Computed values

YPt2Zn (R-3m, No. 166)
functional: DFT (r2SCAN)
L*: 79
CIELAB a*: 0.00
b* coordinate in CIELAB colour space: 5
C* (CIELAB color): 5

HfTi2ZnN (P4/mmm, No. 123)
functional: DFT (r2SCAN)
distance between the nearest titanium and nitrogen atoms: 2.04 Å
distance between the nearest hafnium and nitrogen atoms: 2.20 Å
distance between the nearest hafnium and zinc atoms: 2.89 Å